[LAK on r²SCAN geometries] amorphous InGaZnO4, H atom (neighbours Ga at 1.69 Å (which has 4 O), In at 2.21 Å (5 O); nearest O at 2.42 and 2.55 Å) at an O vacancy holding two H (charge +2; as one H on metal and a hydroxyl; the missing O was bonded to 1 In and 2 Ga; nearest metals Ga at 1.9 Å, Ga at 2.1 Å, In at 2.3 Å, Zn at 2.9 Å and Zn at 3.1 Å) (remark: such values missed their lab check, which had only other elements; a learned potential made the glass; includes a lasting rearrangement of the glass): quadrupole coupling C_Q of ²H = 0.057 MHz, field-gradient asymmetry η = 0.23